Calculated properties

Q: What does r²SCAN give for Sr2AgHg (#38)?
A: The wavelength of the reflectance dip is 480 nm and the reflectivity at the bottom of the spectral dip is 48 %.

Q: What does r²SCAN give for BaSi7N10 (#7)?
A: The incompressibility is 177 GPa.

Task: estimate the r2SCAN+U+rVV10 result for MgNi3F8 (#166).
Answer: average electron effective mass 8.30 m0

Q: What does r2SCAN+rVV10 give for C14H8Cl4N2OS (P-1)?
A: The formation energy is -0.1 eV per atom.